Calculated properties

Formula  Symmetry  System  Method  Remark  Result
Sc  P6$_{3}$/mmc, #194  (01-12) slab, slab thickness 15.4 Å, 1×1 surface unit cell, geometry optimized, interplanar distance at the cut 1.29 Å, uppermost Sc atom  r²SCAN  a lower, probably false magnetic state was set aside  outward displacement from the bulk site -0.19 Å; lateral displacement from the bulk site 0.21 Å; shortest Sc-Sc distance 3.103 Å
reaction AlH(Cp)* → AlH* + (Cp)* on Al-terminated D023-ZrAl3(110)  -  -  optB88-vdW//rev-vdW-DF2  this method puts whole depositions too far uphill  reaction energy (each species adsorbed separately) 0.20 eV
Si–Br bond-breaking reaction of Si(SiH$_{3}$)$_{3}$–Br, a cluster model for Si following halogen-based etching, with HF$_{2}$⁻(aq)  -  1 explicit waters beyond the reactants, c(etchant) = 1 mol/L, associative  ωB97M-V/SMD//B3LYP-D4  this method missed its lab check; rough, as its top isn't a saddle; with so few waters the barrier may be far off  gas-phase electronic part of the Gibbs energy barrier at 25 °C -83.7 kJ/mol; continuum solvation part of the Gibbs energy barrier at 25 °C 59.3 kJ/mol; zero-point part of the Gibbs energy barrier at 25 °C 7.4 kJ/mol; thermal enthalpy part of the Gibbs energy barrier at 25 °C 2.5 kJ/mol; entropic (-TΔS) part of the Gibbs energy barrier at 25 °C 44.1 kJ/mol
baddeleyite (ZrO$_{2}$)  -  $\mathrm{Tc_{Zr}}$ defect, overall spin moment 2 μB when the defect charge is -3, 1 μB when it is -4, metastable arrangement when it is -3  r²SCAN  one charge is never the lowest (negative U); this method missed its lab check  transition level above valence band (-3/-4) 3.93 eV; transition level below conduction band (-3/-4) 0.23 eV
α-cristobalite SiO$_{2}$(101) surface with 4.9 single silanol groups per nm²  -  band of the bend of OH bonded to Si (mixed with the Si-O stretch of OH bonded to Si; 2 modes per cell) at the reacting site before the step O-SiMe3* + ZnEt2 → O-ZnEt* + SiMe3Et (earlier: SiMe3(NMe2) binds at O-H and loses NMe2 as HNMe2), lateral cell size 1.6 nm²  rev-vdW-DF2  such values missed their lab check in r2SCAN+rVV10  harmonic wavenumber (intensity-weighted mean) 879 cm-1
Cu(CH3C(O)CHC(CH2)O)(acac) adsorbed on Al/Cu-terminated θ-CuAl2(101)  -  acac: acetylacetonate  optB88-vdW//rev-vdW-DF2  the same calculation in rev-vdW-DF2 missed its lab check; some starts fell apart, so it may be short-lived  formation energy (against Cu(s), CH4(g), H2O(g) and H2(g)) 7.29 eV
decomposition of AlI$_{3}$* to AlI$_{2}$* + I* over Al/Co-terminated CoAl(110) in the presence of coadsorbed CH$_{2}$CHCH$_{2}$ (3.3 nm⁻²)  -  simulation cell of 0.91 nm² in the surface plane  rev-vdW-DF2  the barrier may be too high, as the path starts above the reactants' lowest state; the saddle has no imaginary mode on a rigid slab  Al-I distance in the transition state (breaking bond) 3.71 Å; net Bader charge on the adsorbate in the transition state 0.26 e; zero-point correction to the forward barrier 0.01 eV
an extra O atom in amorphous Cu50Ta50  -  in one cell, at the most stable site, with nearby atoms Ta 2.12, Ta 2.15, Ta 2.17, Ta 2.24, Ta 2.25, Ta 2.31 Å away  r²SCAN  a learned potential made the glass  vibrational frequency of O in the fixed host (lowest of three modes) 358 cm⁻¹; vibrational frequency of O in the fixed host (middle of three modes) 448 cm⁻¹; vibrational frequency of O in the fixed host (highest of three modes) 512 cm⁻¹
OH/H-terminated Si(100)-(2×1) (one of each per dimer, all OH on the same side of the dimer row)  -  band of the Mo-O stretch of O bonded to Mo and Si (mixed with the Si-O stretch of O bonded to Mo and Si; one mode per cell) at the reacting site after the step O-H* + MoO2Cl2 → O-MoO2Cl* + HCl, lateral cell size 1.2 nm²  rev-vdW-DF2  the product may have lower forms  harmonic wavenumber 529 cm-1
low-k organosilicate glass (SiCOH) with a 1:3 CH3:Si ratio (Si$_{30}$C$_{10}$O$_{55}$H$_{30}$ supercell)  -  reaction Si-O + H2S → Si-SH + H-O of one molecule with one Si-O bond, one bond chosen as representative, 1.62 Å long, coordination 4 O at the attacked Si and 2 Si at the leaving O, angle at that O 136°  r²SCAN+rVV10  this method missed its lab check on reaction energies; the glass is a bond-switching model  free energy of reaction (each gas at 1 bar, 25 °C) 1.87 eV; free energy of reaction (each gas at 1 bar, 400 °C) 2.49 eV; free energy of reaction (each gas at 1 bar, 900 °C) 3.28 eV
InAlP$_{2}$ (P-4m2) doped with cadmium to 6.8×10²⁰ cm⁻³ (6.25% of the aluminum sites)  -  ordered alloy, neutral dopants in a periodic supercell, undoped r2SCAN lattice parameters, without SOC  TASK on r²SCAN geometries  not checked against measurements  Fermi level below the valence band edge (undoped host with as many holes in rigid bands) 0.220 eV; density of states at the Fermi level (undoped host with as many holes in rigid bands) 6.5e+21 per eV per cm³
In-Ga-Zn oxide (amorphous, 1:2:1 metal atomic ratio)  -  O atom (bonded to 2 In and 2 Ga; 2.99 Å from the defect) at an O vacancy holding two H (charge 0; as two H on metals; the missing O was bonded to 1 In, 1 Ga and 1 Zn; nearest metals Zn at 1.8 Å, Ga at 2.1 Å, In at 2.6 Å, Ga at 3.1 Å and Ga at 3.2 Å)  LAK on r²SCAN geometries  such values missed their lab check; a learned potential made the glass  quadrupole coupling C_Q of ¹⁷O 2.48 MHz